Relaxed structures from a DFT study of these cases:
- an O vacancy with added H and F near the interface of nitrided SiO2 on the polar faces of 4H-SiC
- an O vacancy near the interface of nitrided SiO2 on the polar faces of 4H-SiC

They can include metastable forms and reference structures, such as a clean host or a free molecule. Learned potentials proposed many of the starting structures, and made any amorphous part.

A periodic cell (C83FH4N13O61Si122, charge +1, net moment 1 μB), relaxed in r2SCAN:
284
Lattice="11.0972 0 0 -0.4268 11.089 0 -0.4669 -0.38 26.8402" pbc="T T T"
C 7.987 0.692 0.538
C 2.028 2.049 0.705
C 6.342 6.505 0.745
C 3.287 7.278 0.682
C 0.21 7.937 0.673
C 10.131 2.928 0.788
N 5.005 1.37 0.917
C 1.216 5.047 0.858
N 8.375 8.777 0.879
N 5.405 9.558 0.858
N 2.449 10.241 0.934
N 10.544 10.962 0.891
N 7.096 3.599 0.964
N 4.193 4.275 0.966
N 9.251 5.814 0.999
Si 7.104 9.999 1.241
Si 1.577 0.316 1.349
Si 9.729 1.126 1.298
Si 6.681 1.894 1.339
Si 5.027 7.844 1.265
Si 1.994 8.542 1.318
Si 10.047 9.279 1.281
Si 4.138 10.75 1.349
Si 3.757 2.58 1.351
Si 0.764 3.321 1.415
Si 8.778 4.126 1.418
Si 5.842 4.768 1.425
Si 2.945 5.506 1.415
Si 8.049 7.067 1.391
Si -0.158 6.24 1.454
C 1.576 0.372 3.244
C 9.683 1.127 3.207
C 6.708 1.85 3.235
C 4.992 7.765 3.187
C 1.991 8.49 3.22
C 10.125 9.232 3.202
C 7.128 10.021 3.176
C 4.14 10.727 3.24
C 3.71 2.584 3.252
C 0.745 3.326 3.287
C 8.831 4.08 3.29
C 5.854 4.82 3.296
C 2.881 5.555 3.287
C -0.12 6.279 3.309
C 7.979 7.049 3.27
Si 6.697 8.291 3.843
Si 3.709 8.999 3.847
Si 8.836 10.481 3.832
Si 6.275 0.133 3.862
Si 3.285 0.863 3.88
Si 0.298 1.598 3.875
Si 8.406 2.345 3.876
Si 5.423 3.081 3.888
Si 2.452 3.821 3.903
Si 10.546 4.553 3.91
Si 7.556 5.32 3.908
Si 4.581 6.056 3.891
Si 1.59 6.779 3.893
Si 9.69 7.531 3.891
Si 0.721 9.733 3.861
C 8.834 10.478 5.746
C 6.273 0.132 5.768
C 3.286 0.868 5.782
C 0.297 1.603 5.775
C 8.409 2.345 5.776
C 5.425 3.085 5.785
C 2.443 3.828 5.794
C 10.547 4.563 5.797
C 7.556 5.317 5.795
C 4.574 6.058 5.784
C 1.586 6.786 5.788
C 9.688 7.532 5.785
C 6.691 8.279 5.757
C 3.709 8.999 5.759
C 0.726 9.736 5.768
Si 1.579 0.371 6.393
Si 9.687 1.108 6.384
Si 6.703 1.851 6.397
Si 3.719 2.593 6.406
Si 0.733 3.33 6.4
Si 8.832 4.075 6.393
Si 5.846 4.818 6.4
Si 2.87 5.558 6.403
Si -0.126 6.298 6.394
Si 7.974 7.047 6.393
Si 4.99 7.78 6.397
Si 2.007 8.51 6.4
Si 10.115 9.257 6.391
Si 7.125 9.996 6.387
Si 4.139 10.724 6.393
C 1.581 0.374 8.29
C 9.688 1.109 8.276
C 6.702 1.855 8.293
C 3.719 2.597 8.301
C 0.731 3.336 8.294
C 8.826 4.081 8.28
C 5.839 4.818 8.293
C 2.866 5.557 8.293
C -0.13 6.305 8.284
C 7.973 7.047 8.29
C 4.986 7.774 8.295
C 2.005 8.511 8.304
C 10.115 9.264 8.291
C 7.123 9.996 8.289
C 4.137 10.724 8.296
Si -0.123 -0.103 8.926
Si 7.986 0.629 8.924
Si 4.995 1.36 8.923
Si 2.015 2.091 8.912
Si 10.102 2.836 8.875
Si 7.116 3.586 8.904
Si 4.137 4.325 8.933
Si 1.158 5.08 8.895
Si 9.259 5.811 8.893
Si 6.264 6.544 8.918
Si 3.282 7.275 8.939
Si 0.291 8.031 8.917
Si 8.408 8.774 8.914
Si 5.417 9.492 8.926
Si 2.429 10.235 8.934
C -0.115 -0.089 10.841
C 7.994 0.637 10.836
C 4.995 1.359 10.822
C 2.015 2.093 10.815
C 10.095 2.844 10.753
C 7.11 3.59 10.803
C 4.137 4.327 10.845
C 1.151 5.093 10.787
C 9.26 5.815 10.794
C 6.265 6.542 10.818
C 0.278 8.043 10.83
C 8.41 8.784 10.812
C 5.412 9.479 10.83
C 2.425 10.228 10.845
C 3.269 7.262 10.856
Si 0.712 3.348 11.28
Si 8.822 4.078 11.347
Si 6.698 1.865 11.437
Si -0.132 6.32 11.404
Si 7.974 7.058 11.401
Si 7.116 9.997 11.439
Si 4.14 10.719 11.444
Si 1.591 0.376 11.497
Si 9.711 1.143 11.46
Si 3.72 2.597 11.452
Si 5.848 4.825 11.458
Si 2.846 5.533 11.496
Si 4.977 7.748 11.475
Si 1.986 8.499 11.47
Si 10.105 9.292 11.46
C 0.68 3.382 13.111
C 6.706 1.879 13.326
C 3.726 2.59 13.336
C 8.822 4.084 13.263
C 7.979 7.069 13.264
C 7.109 10.004 13.325
C 4.147 10.702 13.326
C 9.743 1.179 13.403
C 5.882 4.829 13.376
C -0.153 6.336 13.389
C 4.954 7.714 13.4
C 1.965 8.473 13.356
C 10.098 9.332 13.37
C 1.615 0.378 13.455
C 2.825 5.478 13.452
Si 10.529 4.585 13.57
Si 6.265 0.144 13.937
Si 8.415 2.376 13.912
Si 7.608 5.362 13.888
Si 9.631 7.63 13.935
Si 6.679 8.259 13.935
Si 3.682 8.983 13.917
Si 3.357 0.87 13.994
Si 0.422 1.75 13.998
Si 5.439 3.118 13.989
Si 2.317 3.684 13.968
Si 8.785 10.556 13.963
Si 4.549 5.96 14.063
Si 1.578 6.731 14.074
Si 0.712 9.724 14.058
C 1.373 2.728 15.37
H 6.703 8.214 15.411
F 8.465 2.507 15.504
O 7.956 5.434 15.49
O 3.478 8.947 15.54
O 3.674 0.964 15.612
N 9.487 7.756 15.648
O 8.549 10.685 15.586
N 6.27 0.303 15.671
N 5.416 3.074 15.743
O 4.565 5.647 15.696
N 1.642 6.792 15.841
N 0.718 9.411 15.806
Si 5.104 1.431 16.295
Si 2.127 8.442 16.287
Si 9.015 6.269 16.389
H 1.433 2.67 16.453
Si 7.203 10.788 16.543
O 10.416 5.384 16.551
Si 5.043 4.464 16.736
Si 10.458 8.751 16.693
Si 0.624 6.22 17.147
H 6.975 9.446 17.072
O 6.152 5.155 17.7
O 8.298 6.665 17.748
O -0.003 7.626 17.689
O 7.811 0.742 17.764
O 3.947 3.891 17.824
O 2.563 8.437 17.813
O 9.742 9.649 17.835
O 4.934 1.479 17.906
Si 6.931 6.303 18.53
O 1.151 5.618 18.575
O 6.058 7.658 18.707
O 0.364 0.57 18.773
Si 4.034 2.554 18.759
O 2.552 1.951 18.97
Si 10.04 10.449 19.215
Si 7.633 0.372 19.33
Si 2.5 8.816 19.372
O 6.057 10.305 19.466
O 2.159 10.393 19.452
Si 1.766 0.698 19.582
O 9.061 -0.191 19.801
Si 5.582 8.773 19.792
O 7.466 5.745 19.934
Si 0.695 6.335 20.014
O 3.985 8.664 19.968
O 7.438 1.754 20.133
O 10.158 6.186 20.111
O 1.443 7.795 20.066
O 4.665 2.788 20.214
O -0.355 9.771 20.547
Si 8.829 5.499 20.776
O 8.966 3.878 20.927
O 1.394 0.849 21.164
O 6.229 8.35 21.203
Si 7.94 2.697 21.368
O 1.213 5.616 21.374
Si 5.149 2.6 21.746
Si 0.212 10.641 21.825
O 6.566 3.37 21.924
O 5.455 1.054 22.148
O 7.596 10.379 22.145
O 8.579 6.172 22.212
O 8.657 1.791 22.504
Si 6.606 9.167 22.533
O 3.991 3.099 22.74
O 10.522 -0.014 22.772
O 1.278 9.883 22.782
Si 8.968 0.279 22.997
Si 1.304 5.756 22.982
O 5.306 9.791 23.252
O 2.352 6.902 23.427
Si 5.282 0.222 23.527
O 1.84 4.35 23.54
Si 7.736 6.602 23.503
O 7.343 8.158 23.513
O 6.406 5.69 23.655
O -0.091 6.103 23.713
O 3.719 0.215 23.853
Si 3.194 3.64 24.029
Si 2.043 10.339 24.145
O 8.61 -0.027 24.564
O 4.593 7.297 24.682
O 6.136 0.855 24.773
O 4.21 4.657 24.771
Si 5.303 5.843 24.816
O 8.645 6.496 24.813
Si 2.996 7.505 24.774
O 2.582 9.041 24.919
O 1.511 0.109 25.115
O 2.656 2.513 25.06
Si 10.142 6.027 25.081
O -0.051 2.131 25.196
O 8.277 2.344 25.335
Si 7.601 0.846 25.5
O 10.002 4.446 25.453
Si 1.429 1.632 25.666
Si 9.741 2.889 25.806
O 2.529 6.685 26.107
O -0.278 7.128 26.105
O 6.136 5.848 26.198
H 0.795 4.671 26.608

A periodic cell (C83FH4N13O61Si122, charge -1, net moment 1 μB), relaxed in r2SCAN:
284
Lattice="11.0972 0 0 -0.4268 11.089 0 -0.4669 -0.38 26.8402" pbc="T T T"
C 7.991 0.702 0.549
C 2.029 2.061 0.718
C 3.293 7.29 0.7
C 0.214 7.948 0.691
C 10.134 2.942 0.802
C 6.346 6.518 0.76
N 5.008 1.383 0.923
C 1.222 5.057 0.868
N 8.376 8.79 0.89
N 5.407 9.566 0.863
N 2.453 10.25 0.943
N 10.547 10.971 0.901
N 7.095 3.608 0.971
N 4.196 4.287 0.976
N 9.256 5.824 1.005
Si 9.731 1.142 1.314
Si 5.031 7.856 1.284
Si 1.999 8.55 1.337
Si 10.05 9.288 1.299
Si 7.102 10.014 1.258
Si 1.58 0.325 1.368
Si 6.688 1.899 1.361
Si 3.761 2.589 1.366
Si 0.766 3.334 1.429
Si 8.781 4.132 1.438
Si 5.847 4.779 1.439
Si 2.948 5.519 1.432
Si 8.055 7.079 1.408
Si 4.147 10.761 1.369
Si -0.152 6.248 1.473
C 9.686 1.134 3.218
C 6.713 1.86 3.249
C 4.998 7.776 3.201
C 1.997 8.499 3.233
C 10.13 9.238 3.211
C 7.134 10.032 3.188
C 1.582 0.381 3.253
C 3.716 2.593 3.261
C 0.75 3.334 3.297
C 8.836 4.088 3.304
C 5.86 4.83 3.304
C 2.886 5.566 3.299
C -0.116 6.289 3.322
C 7.982 7.058 3.28
C 4.148 10.735 3.255
Si 8.846 10.486 3.848
Si 6.281 0.143 3.873
Si 3.292 0.87 3.89
Si 0.304 1.602 3.886
Si 8.411 2.355 3.884
Si 5.431 3.092 3.9
Si 2.46 3.83 3.914
Si 10.55 4.564 3.921
Si 7.563 5.33 3.92
Si 4.589 6.064 3.905
Si 1.595 6.789 3.903
Si 9.693 7.54 3.904
Si 6.708 8.3 3.859
Si 3.714 9.01 3.862
Si 0.726 9.742 3.873
C 6.286 0.138 5.782
C 3.299 0.875 5.789
C 0.31 1.609 5.781
C 8.422 2.351 5.784
C 5.441 3.094 5.792
C 2.457 3.835 5.8
C 10.559 4.569 5.804
C 7.567 5.325 5.804
C 4.589 6.065 5.795
C 1.597 6.792 5.798
C 9.698 7.539 5.794
C 6.705 8.284 5.771
C 3.721 9.005 5.774
C 0.736 9.738 5.774
C 8.846 10.482 5.757
Si 1.589 0.372 6.397
Si 9.699 1.111 6.393
Si 6.717 1.86 6.412
Si 3.736 2.601 6.411
Si 0.745 3.336 6.407
Si 8.842 4.084 6.404
Si 5.861 4.825 6.419
Si 2.885 5.564 6.413
Si -0.118 6.305 6.406
Si 7.987 7.052 6.414
Si 5.004 7.786 6.413
Si 2.016 8.515 6.417
Si 10.126 9.261 6.409
Si 7.138 10 6.403
Si 4.15 10.731 6.409
C 1.589 0.369 8.284
C 9.695 1.107 8.279
C 6.712 1.864 8.308
C 3.739 2.606 8.294
C 0.742 3.34 8.294
C 8.834 4.09 8.281
C 5.854 4.823 8.312
C 2.883 5.565 8.296
C -0.125 6.312 8.287
C 7.987 7.048 8.31
C 4.998 7.78 8.31
C 2.011 8.515 8.319
C 10.126 9.265 8.309
C 7.133 9.998 8.303
C 4.145 10.73 8.312
Si -0.112 -0.1 8.938
Si 7.991 0.632 8.937
Si 5.004 1.369 8.94
Si 2.039 2.083 8.891
Si 10.1 2.84 8.871
Si 7.136 3.594 8.935
Si 4.15 4.33 8.947
Si 1.169 5.097 8.893
Si 9.275 5.808 8.926
Si 6.278 6.549 8.94
Si 0.297 8.026 8.949
Si 8.418 8.776 8.937
Si 5.425 9.499 8.944
Si 3.292 7.283 8.953
Si 2.434 10.238 8.951
C 10.091 2.839 10.725
C 7.992 0.636 10.84
C 4.998 1.371 10.839
C 2.048 2.075 10.757
C 7.141 3.598 10.834
C 1.167 5.109 10.759
C 9.279 5.806 10.826
C 6.279 6.548 10.839
C 8.418 8.784 10.835
C 5.416 9.488 10.848
C -0.108 -0.088 10.852
C 4.15 4.333 10.861
C 3.28 7.274 10.86
C 0.282 8.025 10.862
C 2.424 10.233 10.865
Si 0.735 3.338 11.164
Si 8.871 4.072 11.435
Si 7.999 7.049 11.428
Si 1.596 0.402 11.508
Si 9.708 1.154 11.455
Si 6.705 1.874 11.452
Si 3.708 2.604 11.468
Si 5.87 4.824 11.479
Si 2.845 5.547 11.493
Si -0.116 6.283 11.49
Si 4.984 7.753 11.485
Si 1.987 8.499 11.489
Si 10.121 9.287 11.481
Si 7.122 10.001 11.454
Si 4.139 10.73 11.461
C 0.738 3.329 12.892
C 6.685 1.88 13.333
C 8.908 4.065 13.341
C 8.011 7.057 13.292
C 7.114 10.004 13.348
C 9.725 1.179 13.37
C 3.694 2.619 13.382
C 5.912 4.832 13.398
C 2.827 5.508 13.435
C 4.964 7.718 13.406
C 1.971 8.492 13.379
C 10.114 9.323 13.396
C 4.138 10.714 13.35
C 1.599 0.424 13.504
C -0.124 6.262 13.451
Si 6.26 0.154 13.936
Si 0.362 1.841 13.924
Si 2.218 3.744 13.907
Si -0.376 4.392 13.902
Si 7.673 5.335 13.921
Si 6.699 8.241 13.942
Si 3.688 8.986 13.929
Si 3.342 0.895 14.01
Si 8.404 2.378 13.958
Si 5.43 3.127 13.996
Si 9.68 7.593 13.962
Si 8.801 10.566 13.957
Si 4.556 5.959 14.056
Si 1.571 6.739 14.087
Si 0.723 9.753 14.076
C 0.734 3.311 15.214
H 8.399 2.408 15.442
H 6.703 8.169 15.409
O 7.96 5.459 15.543
O 3.653 0.992 15.638
O 3.5 8.938 15.559
O 8.552 10.746 15.591
N 6.259 0.324 15.686
O 4.561 5.661 15.701
N 9.507 7.792 15.681
N 5.429 3.087 15.765
N 0.75 9.438 15.83
N 1.634 6.804 15.876
Si 5.085 1.453 16.302
H 0.72 3.29 16.304
Si 2.146 8.444 16.304
Si 8.977 6.342 16.444
Si 7.645 -0.201 16.519
Si 5.035 4.483 16.735
O 10.347 5.464 16.731
Si -0.609 8.79 16.707
F 6.999 9.445 17.133
Si 0.609 6.269 17.189
O 6.13 5.172 17.725
O 0.033 7.701 17.74
O 7.803 0.787 17.78
O 3.937 3.912 17.831
O 8.203 6.793 17.763
O 2.606 8.439 17.836
O 9.786 9.723 17.835
O 4.918 1.494 17.92
O 1.163 5.666 18.615
Si 6.872 6.345 18.552
O 0.292 0.68 18.85
Si 4.021 2.578 18.761
O 5.927 7.637 18.796
O 2.535 1.996 18.992
Si 10.022 10.496 19.231
Si 7.605 0.388 19.341
Si 2.468 8.861 19.376
O 2.078 10.431 19.388
O 6.012 10.348 19.503
Si 1.733 0.752 19.593
O 9.016 -0.216 19.805
Si 5.525 8.816 19.834
O 7.456 5.77 19.937
Si 0.686 6.382 20.033
O 3.929 8.773 20.047
O 7.44 1.776 20.143
O 10.146 6.223 20.127
O 1.423 7.847 20.1
O 4.659 2.802 20.221
O -0.37 9.823 20.567
Si 8.816 5.532 20.778
O 8.956 3.908 20.935
O 1.423 0.873 21.193
O 6.199 8.396 21.236
Si 7.932 2.724 21.375
O 1.2 5.656 21.393
Si 5.139 2.619 21.752
Si 0.213 10.678 21.845
O 6.555 3.395 21.927
O 5.459 1.079 22.167
O 8.566 6.197 22.218
O 7.604 10.401 22.167
O 8.648 1.821 22.514
Si 6.607 9.199 22.563
O 3.98 3.118 22.744
O 10.524 0.037 22.787
O 1.27 9.906 22.8
Si 8.967 0.313 23.018
Si 1.293 5.786 23
O 5.32 9.828 23.297
O 2.337 6.933 23.444
O 1.837 4.377 23.544
Si 7.733 6.62 23.517
O 7.346 8.177 23.528
Si 5.286 0.258 23.556
O 6.402 5.708 23.663
O -0.104 6.123 23.727
O 3.719 0.243 23.858
Si 3.185 3.659 24.038
Si 2.046 10.364 24.16
O 8.603 -0.002 24.577
O 4.591 7.313 24.666
O 6.139 0.898 24.792
O 4.207 4.675 24.77
Si 5.299 5.861 24.828
O 8.641 6.506 24.824
Si 2.997 7.527 24.79
O 2.597 9.068 24.923
O 1.512 0.131 25.124
O 2.645 2.532 25.061
Si 10.138 6.04 25.105
O -0.053 2.143 25.201
O 8.283 2.364 25.344
Si 7.603 0.87 25.533
O 10.005 4.456 25.454
Si 1.424 1.651 25.69
Si 9.745 2.903 25.831
O 2.535 6.707 26.116
O -0.278 7.144 26.115
O 6.128 5.872 26.204
H 0.803 4.683 26.618

A periodic cell (C83FH4N13O61Si122), relaxed in r2SCAN:
284
Lattice="11.0972 0 0 -0.4268 11.089 0 -0.4669 -0.38 26.8402" pbc="T T T"
C 7.992 0.705 0.55
C 2.034 2.061 0.716
C 3.293 7.29 0.696
C 0.216 7.949 0.687
C 10.137 2.94 0.8
C 6.347 6.516 0.756
N 5.011 1.379 0.927
C 1.223 5.059 0.867
N 8.381 8.788 0.888
N 5.412 9.568 0.868
N 2.456 10.251 0.944
N 10.55 10.972 0.9
N 7.101 3.609 0.973
N 4.2 4.286 0.974
N 9.257 5.825 1.007
Si 9.736 1.137 1.312
Si 5.034 7.854 1.282
Si 2 8.552 1.334
Si 10.052 9.29 1.296
Si 7.11 10.009 1.256
Si 1.583 0.326 1.363
Si 6.686 1.904 1.355
Si 3.764 2.59 1.365
Si 0.771 3.333 1.429
Si 8.783 4.136 1.433
Si 5.848 4.778 1.438
Si 2.951 5.516 1.429
Si 8.055 7.077 1.404
Si 4.145 10.759 1.364
Si -0.152 6.251 1.467
C 9.689 1.135 3.216
C 6.715 1.858 3.246
C 4.999 7.774 3.199
C 1.998 8.499 3.231
C 10.131 9.24 3.211
C 7.134 10.03 3.187
C 1.583 0.38 3.252
C 3.718 2.593 3.261
C 0.751 3.335 3.295
C 8.837 4.089 3.3
C 5.861 4.829 3.304
C 2.888 5.565 3.296
C -0.114 6.289 3.318
C 7.986 7.058 3.279
C 4.147 10.735 3.251
Si 8.843 10.488 3.847
Si 6.282 0.141 3.88
Si 3.292 0.871 3.893
Si 0.305 1.606 3.887
Si 8.412 2.354 3.891
Si 5.432 3.091 3.901
Si 2.459 3.83 3.915
Si 10.553 4.562 3.924
Si 7.562 5.33 3.922
Si 4.589 6.064 3.906
Si 1.597 6.788 3.908
Si 9.696 7.54 3.906
Si 6.705 8.299 3.86
Si 3.716 9.008 3.865
Si 0.727 9.74 3.874
C 6.28 0.139 5.782
C 3.294 0.875 5.788
C 0.304 1.609 5.779
C 8.416 2.352 5.785
C 5.437 3.094 5.79
C 2.452 3.835 5.798
C 10.553 4.571 5.803
C 7.562 5.326 5.803
C 4.585 6.065 5.794
C 1.593 6.792 5.798
C 9.693 7.539 5.793
C 6.699 8.285 5.77
C 3.715 9.006 5.773
C 0.731 9.738 5.773
C 8.84 10.482 5.755
Si 1.585 0.372 6.399
Si 9.694 1.111 6.395
Si 6.711 1.861 6.417
Si 3.732 2.602 6.412
Si 0.74 3.337 6.409
Si 8.838 4.085 6.407
Si 5.857 4.825 6.421
Si 2.88 5.565 6.415
Si -0.122 6.306 6.409
Si 7.983 7.052 6.416
Si 4.999 7.786 6.416
Si 2.012 8.515 6.42
Si 10.122 9.261 6.41
Si 7.133 10.001 6.405
Si 4.145 10.731 6.412
C 1.586 0.369 8.282
C 9.693 1.107 8.276
C 6.71 1.864 8.308
C 3.737 2.606 8.292
C 0.739 3.339 8.291
C 8.831 4.09 8.28
C 5.852 4.823 8.31
C 2.881 5.564 8.294
C -0.128 6.312 8.286
C 7.985 7.049 8.309
C 4.996 7.78 8.308
C 2.009 8.515 8.319
C 10.123 9.265 8.306
C 7.13 9.998 8.302
C 4.143 10.73 8.311
Si -0.114 -0.1 8.939
Si 7.99 0.632 8.938
Si 5.001 1.37 8.942
Si 2.038 2.083 8.891
Si 10.097 2.84 8.87
Si 7.134 3.594 8.937
Si 4.148 4.33 8.948
Si 1.167 5.098 8.892
Si 9.273 5.809 8.927
Si 6.276 6.549 8.941
Si 8.416 8.776 8.938
Si 5.423 9.498 8.945
Si 3.29 7.282 8.953
Si 0.295 8.026 8.951
Si 2.432 10.239 8.953
C 10.089 2.839 10.721
C -0.109 -0.088 10.85
C 7.991 0.637 10.84
C 4.996 1.371 10.839
C 2.048 2.074 10.754
C 7.141 3.598 10.834
C 1.167 5.11 10.755
C 9.278 5.806 10.825
C 6.278 6.547 10.837
C 8.418 8.784 10.833
C 5.415 9.488 10.846
C 4.15 4.333 10.858
C 3.278 7.274 10.859
C 0.281 8.024 10.861
C 2.423 10.234 10.865
Si 0.734 3.338 11.159
Si 8.87 4.073 11.435
Si 7.997 7.049 11.429
Si 1.593 0.401 11.508
Si 9.709 1.153 11.456
Si 6.704 1.875 11.454
Si 3.708 2.607 11.469
Si 5.869 4.825 11.481
Si 2.846 5.545 11.492
Si -0.119 6.283 11.49
Si 4.984 7.752 11.487
Si 1.986 8.5 11.49
Si 10.12 9.287 11.483
Si 7.122 10 11.456
Si 4.139 10.73 11.462
C 0.735 3.331 12.885
C 6.683 1.88 13.332
C 8.906 4.065 13.339
C 8.009 7.057 13.29
C 7.112 10.004 13.347
C 4.136 10.716 13.348
C 9.724 1.18 13.37
C 3.692 2.621 13.381
C 5.91 4.832 13.397
C 2.825 5.508 13.433
C -0.126 6.263 13.449
C 4.962 7.719 13.404
C 1.969 8.491 13.376
C 10.112 9.324 13.394
C 1.597 0.424 13.503
Si 6.259 0.155 13.94
Si 0.362 1.845 13.916
Si 2.213 3.744 13.899
Si -0.377 4.393 13.9
Si 7.672 5.336 13.923
Si 6.696 8.242 13.943
Si 3.686 8.987 13.93
Si 3.341 0.896 14.015
Si 8.402 2.378 13.962
Si 5.43 3.129 13.999
Si 9.678 7.593 13.965
Si 8.799 10.566 13.958
Si 4.554 5.959 14.057
Si 1.569 6.74 14.091
Si 0.722 9.751 14.078
C 0.731 3.312 15.207
H 8.395 2.41 15.443
H 6.7 8.168 15.41
O 7.961 5.46 15.541
O 3.655 0.994 15.638
O 3.497 8.942 15.557
O 8.552 10.749 15.589
N 6.261 0.327 15.686
O 4.557 5.657 15.697
N 9.503 7.794 15.68
N 5.429 3.089 15.764
N 0.747 9.437 15.827
N 1.635 6.805 15.874
Si 5.087 1.455 16.306
H 0.719 3.291 16.297
Si 2.144 8.446 16.307
Si 8.978 6.341 16.446
Si 7.646 -0.202 16.522
Si 5.036 4.485 16.738
O 10.35 5.463 16.719
Si -0.613 8.791 16.708
F 6.999 9.443 17.127
Si 0.61 6.269 17.188
O 6.133 5.175 17.721
O 0.033 7.7 17.736
O 7.805 0.786 17.781
O 3.937 3.912 17.83
O 8.207 6.79 17.765
O 2.606 8.439 17.836
O 9.784 9.725 17.834
O 4.92 1.496 17.922
O 1.165 5.665 18.611
Si 6.874 6.345 18.554
Si 4.021 2.58 18.764
O 5.93 7.637 18.795
O 0.294 0.679 18.852
O 2.537 1.996 18.996
Si 10.023 10.496 19.233
Si 7.607 0.386 19.344
Si 2.47 8.861 19.378
O 2.08 10.43 19.389
O 6.013 10.347 19.503
Si 1.735 0.751 19.595
O 9.017 -0.217 19.808
Si 5.527 8.816 19.833
O 7.458 5.768 19.939
Si 0.69 6.38 20.032
O 3.931 8.771 20.047
O 7.442 1.774 20.147
O 10.151 6.221 20.127
O 1.424 7.844 20.099
O 4.663 2.806 20.222
O -0.37 9.819 20.567
Si 8.82 5.53 20.776
O 8.96 3.907 20.937
O 1.426 0.868 21.197
O 6.199 8.395 21.237
Si 7.937 2.724 21.376
O 1.206 5.652 21.391
Si 5.145 2.62 21.751
Si 0.215 10.673 21.843
O 6.561 3.392 21.933
O 5.457 1.078 22.167
O 8.573 6.197 22.219
O 7.602 10.404 22.17
O 8.654 1.822 22.518
Si 6.607 9.199 22.561
O 3.987 3.12 22.748
O 10.528 0.031 22.792
O 1.269 9.899 22.804
Si 8.971 0.312 23.014
Si 1.302 5.783 22.995
O 5.321 9.825 23.303
O 2.351 6.926 23.444
Si 7.736 6.623 23.512
O 7.347 8.18 23.531
Si 5.284 0.256 23.552
O 1.839 4.375 23.551
O 6.405 5.711 23.664
O -0.093 6.126 23.727
O 3.718 0.239 23.866
Si 3.191 3.661 24.037
Si 2.045 10.359 24.159
O 8.61 0.003 24.579
O 4.596 7.316 24.692
O 6.134 0.897 24.795
O 4.21 4.677 24.777
Si 5.304 5.861 24.827
O 8.644 6.508 24.823
Si 3 7.526 24.789
O 2.591 9.063 24.932
O 1.514 0.127 25.13
O 2.654 2.533 25.067
Si 10.141 6.044 25.096
O -0.048 2.148 25.208
O 8.28 2.369 25.35
Si 7.601 0.873 25.52
O 10.008 4.462 25.463
Si 1.432 1.65 25.681
Si 9.746 2.907 25.822
O 2.534 6.703 26.119
O -0.277 7.144 26.116
O 6.136 5.862 26.207
H 0.803 4.684 26.617
